| Formula | Space group | Method | Magnetic moment per atom [μ_B/atom] |
|---|---|---|---|
| Cs₄SrSn₃Se₉ | R3 | GGA-PBE | 0.00 |
| SnGe₂O₆ | P4₂/mnm | r²SCAN | 0.00 |